Computed values

optB86b-vdW on r2SCAN geometries run on HfB₂ (hafnium diboride) (P6/mmm), Moᵢ migration (remark: not checked against measurements; a lower path may be missing) finished: migration barrier (within the (001) plane) = 1.95 eV, upper bound on the migration barrier (in all three dimensions) = 2.15 eV, migration barrier as a true interstitial, never resting on a host atom's site = 0.88 eV
RPBE on r2SCAN geometries run on Ti₃SiC₂ (titanium silicon carbide) (P6₃/mmc), vacancy-mediated Os diffusion, replacing silicon, with a silicon-site vacancy as its partner (remark: not checked against measurements; activation energies built on it missed their lab check) finished: migration barrier (within the (001) plane) = 0.73 eV, top of the highest hop in which the guest moves (above the lowest guest-vacancy pair) = 0.66 eV
PBEsol on r2SCAN geometries run on NbSi₂ (niobium disilicide) (P6₂22), vacancy-mediated Ga diffusion, replacing silicon, with a silicon-site vacancy as its partner (remark: not checked against measurements; activation energies built on it missed their lab check) finished: migration barrier (within the (001) plane) = 0.77 eV, upper bound on the migration barrier (in all three dimensions) = 0.86 eV, top of the highest hop in which the guest moves (above the lowest guest-vacancy pair) = 0.63 eV
HSE06 on r2SCAN geometries run on NbC (niobium carbide) (Fm3̄m), vacancy-mediated Ti diffusion, replacing niobium, with a niobium-site vacancy as its partner (remark: not checked against measurements; a hybrid on so coarse a k-mesh is unreliable in a metal; activation energies built on it missed their lab check) finished: migration barrier (in all three dimensions) = 4.96 eV
optB86b-vdW on r2SCAN geometries run on ScAl (Pm3̄m), vacancy-mediated Bi diffusion, starting from an Bi_Sc–V_Sc pair, whose minimum-energy arrangement puts Bi on the Al sublattice (remark: not checked against measurements; the whole cell distorts, so it may depend on the cell's size; an upper bound; activation energies built on it missed their lab check) finished: migration barrier (in all three dimensions) = 1.50 eV, top of the highest hop in which the guest moves (above the lowest guest-vacancy pair) = 1.39 eV
optB86b-vdW on r2SCAN geometries run on Ni₂Al₃ (P3̄m1), vacancy-mediated Fe diffusion, replacing aluminum, with an aluminum-site vacancy as its partner (remark: not checked against measurements; activation energies built on it missed their lab check) finished: migration barrier (within the (001) plane) = 0.89 eV, upper bound on the migration barrier (in all three dimensions) = 1.00 eV, top of the highest hop in which the guest moves (above the lowest guest-vacancy pair) = 1.00 eV
RPBE on r2SCAN geometries run on MoSi2 (I4/mmm), Y migration by the vacancy mechanism, on Mo's site, paired with a vacancy of Mo (remark: not checked against measurements; an upper bound; activation energies built on it missed their lab check) finished: migration barrier (within the (001) plane) = 5.33 eV, upper bound on the migration barrier (in all three dimensions) = 8.04 eV, top of the highest hop in which the guest moves (above the lowest guest-vacancy pair) = 5.33 eV
GGA-PBEsol run on diffusion of the interstitial O along the coincidence interface of tetragonal MoSi2(110) with N-terminated TiN(111), 4:9 heterointerface supercell, azimuthal angle 0.1°, misfit strain of 0.9% and 0.6% accommodated in TiN (remark: the same calculation in r2SCAN missed its lab check; an idealized interface) finished: migration barrier (along [-111]) = 1.45 eV, migration barrier (in the plane, perpendicular to [-111]) = 1.45 eV, migration barrier in the easiest direction minus the bulk's = 0.58 eV, migration barrier in the easiest direction minus the bulk's, plus the segregation energy = -2.79 eV
PBEsol on r2SCAN geometries run on TaB₂ (tantalum diboride) (P6/mmm), vacancy-mediated Pt diffusion, replacing tantalum, with a tantalum-site vacancy as its partner (remark: not checked against measurements; activation energies built on it missed their lab check) finished: migration barrier (within the (001) plane) = 5.32 eV, upper bound on the migration barrier (in all three dimensions) = 7.95 eV, top of the highest hop in which the guest moves (above the lowest guest-vacancy pair) = 5.32 eV
RPBE on r2SCAN geometries run on Ti5Si3 (P63/mcm), In migration by the interstitial mechanism (remark: not checked against measurements; a structure wasn't relaxed in its final electronic state) finished: migration barrier (along [001]) = 2.30 eV, upper bound on the migration barrier (in all three dimensions) = 4.91 eV, solution energy at the highest saddle (against bulk In) = 4.17 eV, energy of the true interstitial above the lowest form, where it takes a host atom's site = 1.01 eV, migration barrier as a true interstitial, never resting on a host atom's site = 1.29 eV
optB86b-vdW on r2SCAN geometries run on PtAl2 (Fm-3m), Ni migration by the vacancy mechanism, on Al's site, paired with a vacancy of Al (remark: not checked against measurements; activation energies built on it missed their lab check) finished: migration barrier (along [110]) = 1.11 eV, upper bound on the migration barrier (in all three dimensions) = 1.12 eV, top of the highest hop in which the guest moves (above the lowest guest-vacancy pair) = 1.11 eV
RPBE run on Ni (nickel) (Fm3̄m), Cᵢ migration, path: the lowest for long-range travel finished: migration barrier = 1.60 eV
RPBE on r2SCAN geometries run on W (tungsten) (Pm3̄n), vacancy-mediated Zn diffusion, replacing tungsten, with a tungsten-site vacancy as its partner (remark: not checked against measurements) finished: migration barrier (in all three dimensions) = 2.85 eV, top of the highest hop in which the guest moves (above the lowest guest-vacancy pair) = 1.32 eV, solute-vacancy binding energy (positive if they attract) = 0.21 eV
GGA-PBEsol run on diffusion of the interstitial C along the coincidence interface of tetragonal MoSi2(110) with Ti(0001), matched at 4:9 surface cells, rotated by 0.1°, Ti strained by 2.8% and 2.5% (remark: the same calculation in r2SCAN missed its lab check; an idealized interface; the defect probably lies lower away from the interface) finished: migration barrier (along [-111]) = 1.35 eV, migration barrier (in the plane, perpendicular to [-111]) = 1.35 eV, migration barrier in the easiest direction minus the bulk's = 0.95 eV, migration barrier in the easiest direction minus the bulk's, plus the segregation energy = -4.15 eV
optB86b-vdW on r2SCAN geometries run on NbB₂ (niobium diboride) (P6/mmm), vacancy-mediated K diffusion, replacing niobium, with a niobium-site vacancy as its partner (remark: not checked against measurements; activation energies built on it missed their lab check) finished: migration barrier (within the (001) plane) = 6.12 eV, upper bound on the migration barrier (in all three dimensions) = 8.74 eV, top of the highest hop in which the guest moves (above the lowest guest-vacancy pair) = 3.17 eV
RPBE on r2SCAN geometries run on HfN (Fm-3m), Y migration by the vacancy mechanism, on Hf's site, paired with a vacancy of Hf (remark: not checked against measurements; activation energies built on it missed their lab check) finished: migration barrier (in all three dimensions) = 4.35 eV, top of the highest hop in which the guest moves (above the lowest guest-vacancy pair) = 4.04 eV
RPBE run on diffusion of the interstitial O along the coincidence interface of tetragonal MoSi2(110) with β-Si3N4(0001), 3:1 heterointerface supercell, azimuthal angle 29.9°, misfit strain of 3.1% and 2.8% accommodated in Si₃N₄ (remark: the same calculation in r2SCAN missed its lab check; an idealized interface; some host atoms leave their sites in the lowest form) finished: migration barrier (along [-111]) = 1.27 eV, migration barrier (in the plane, perpendicular to [-111]) = 1.27 eV, migration barrier in the easiest direction minus the bulk's = 0.46 eV, migration barrier in the easiest direction minus the bulk's, plus the segregation energy = -3.09 eV
r²SCAN run on Ta₅N₆ (P6₃/mcm), Coᵢ migration (remark: not checked against measurements; the ideal crystal is unstable in this method; a lower path may be missing; may be a little too low, as the path may rely on the cell's periodic images) finished: migration barrier (within the (001) plane) = 3.55 eV, upper bound on the migration barrier (in all three dimensions) = 6.90 eV, solution energy at the highest saddle (against bulk Co) = 5.83 eV
r²SCAN run on quartz-type germanium dioxide, Zrᵢ migration, path: the lowest for long-range travel along one line, charge +2 (remark: not checked against measurements) finished: migration barrier = 2.16 eV, migration volume (positive if pressure raises the barrier) = -0.6 Å³, slope of the migration barrier with tensile biaxial strain in the (001) plane = 49 meV/%, slope of the migration barrier with tensile strain under uniaxial stress along [100] (minimum over orientations) = -16 meV/%, slope of the migration barrier with tensile strain under uniaxial stress along [100] (maximum over orientations) = 53 meV/%
optB86b-vdW on r2SCAN geometries run on Ti₂AlC (P6₃/mmc), vacancy-mediated Sn diffusion, replacing aluminum, with an aluminum-site vacancy as its partner (remark: not checked against measurements; activation energies built on it missed their lab check) finished: migration barrier (within the (001) plane) = 0.82 eV, top of the highest hop in which the guest moves (above the lowest guest-vacancy pair) = 0.76 eV
r²SCAN run on AuAl₂ (purple plague) (Fm3̄m), vacancy-mediated In diffusion, replacing aluminum, with an aluminum-site vacancy as its partner (remark: not checked against measurements; activation energies built on it missed their lab check) finished: migration barrier (in all three dimensions) = 1.10 eV, top of the highest hop in which the guest moves (above the lowest guest-vacancy pair) = 0.84 eV
RPBE on r2SCAN geometries run on RuSi (ruthenium monosilicide) (Pm3̄m), Osᵢ migration (remark: not checked against measurements) finished: migration barrier (in all three dimensions) = 0.78 eV, solution energy at the highest saddle (against bulk Os) = 8.03 eV, energy of the true interstitial above the lowest form, where it takes a host atom's site = 0.21 eV, migration barrier as a true interstitial, never resting on a host atom's site = 0.57 eV
optB86b-vdW on r2SCAN geometries run on HfC (hafnium carbide) (Fm3̄m), vacancy-mediated Co diffusion, replacing carbon, with a carbon-site vacancy as its partner (remark: not checked against measurements; a lower path may be missing; activation energies built on it missed their lab check) finished: migration barrier (in all three dimensions) = 2.27 eV, top of the highest hop in which the guest moves (above the lowest guest-vacancy pair) = 0.49 eV
RPBE on r2SCAN geometries run on TiC (titanium carbide) (Fm3̄m), Cdᵢ migration (remark: not checked against measurements) finished: migration barrier (in all three dimensions) = 4.37 eV, solution energy at the highest saddle (against bulk Cd) = 12.48 eV, energy of the true interstitial above the lowest form, where it takes a host atom's site = 3.59 eV, migration barrier as a true interstitial, never resting on a host atom's site = 0.98 eV
HSE run on zircon (ZrSiO₄), Mnᵢ migration, path: the lowest for long-range travel along one line, charge +3 (remark: not checked against measurements) finished: migration barrier = 0.73 eV, migration volume (positive if pressure raises the barrier) = 0.9 Å³
RPBE run on diffusion of the interstitial C along the Σ9 (221)[1-10] symmetric tilt grain boundary in CsCl-type RuAl (remark: not checked against measurements) finished: migration barrier (along [1-10]) = 1.18 eV, migration barrier (along [11-4]) = 1.94 eV, migration barrier in the easiest direction minus the bulk's = -0.37 eV, migration barrier in the easiest direction minus the bulk's, plus the segregation energy = -1.24 eV
optB86b-vdW on r2SCAN geometries run on TaN (tantalum nitride) (P6̄m2), vacancy-mediated Rh diffusion, replacing nitrogen, with a nitrogen-site vacancy as its partner (remark: not checked against measurements; activation energies built on it missed their lab check) finished: migration barrier (within the (001) plane) = 3.84 eV, upper bound on the migration barrier (in all three dimensions) = 4.53 eV, top of the highest hop in which the guest moves (above the lowest guest-vacancy pair) = 3.84 eV
optB86b-vdW on r2SCAN geometries run on TiSi (Pnma), Fe migration by the interstitial mechanism, axes b < c < a (remark: not checked against measurements) finished: migration barrier (along [010]) = 1.50 eV, migration barrier (in all three dimensions) = 1.98 eV, solution energy at the highest saddle (against bulk Fe) = 3.47 eV
RPBE run on diffusion of the pair of substitutional Cu and a vacancy on Ni sites along the Σ5 (310)[001] symmetric tilt grain boundary in CsCl-type NiAl (remark: not checked against measurements; a lower path may exist) finished: migration barrier (along [001]) = 1.25 eV, migration barrier (along [1-30]) = 2.77 eV, migration barrier in the easiest direction minus the bulk's = -1.15 eV, migration barrier in the easiest direction minus the bulk's, plus the segregation energy = -1.62 eV
optB86b-vdW on r2SCAN geometries run on IrSi (iridium monosilicide) (Pnma), Cuᵢ migration, b is the shortest and c the longest lattice vector (remark: not checked against measurements) finished: migration barrier (along [010]) = 1.09 eV, migration barrier (within the (100) plane) = 1.53 eV, migration barrier (in all three dimensions) = 1.56 eV, solution energy at the highest saddle (against bulk Cu) = 2.62 eV
optB86b-vdW on r2SCAN geometries run on V₂N (divanadium nitride) (P3̄1m), vacancy-mediated Be diffusion, replacing vanadium, with a vanadium-site vacancy as its partner (remark: not checked against measurements; a structure wasn't relaxed in its final electronic state; activation energies built on it missed their lab check) finished: migration barrier (along [001]) = 2.47 eV, upper bound on the migration barrier (in all three dimensions) = 2.60 eV, top of the highest hop in which the guest moves (above the lowest guest-vacancy pair) = 1.11 eV
PBEsol on r2SCAN geometries run on Ti₂CN (I4₁/amd), vacancy-mediated Fe diffusion, ordered-alloy cell, substitutional defect at Ti as a complex with a Ti monovacancy (remark: not checked against measurements; activation energies built on it missed their lab check) finished: migration barrier (in all three dimensions) = 3.69 eV, top of the highest hop in which the guest moves (above the lowest guest-vacancy pair) = 2.36 eV